First-principles data

formula & space group & functional & lowest optical phonon frequency at Γ (imaginary shown as negative) [cm⁻¹] \\
\hline
ScZnZr2 & #119 & PET-OMAD-S (machine-learned potential) & 108.1 \\